First-principles data

orthorhombic Cr1 Fe1 Ir6 (space group Pmma), superlattice period 2 + 2
functional: GGA-PBEsol
remark: not the ground state
mean distance from Fe to its 12 nearest neighbours: 2.678 Å

orthorhombic Co1 Cu1 Fe1 Ni1 (space group Pmn21), superlattice period 2 + 2
functional: GGA-PBEsol
mean distance from Fe to its 12 nearest neighbours: 2.482 Å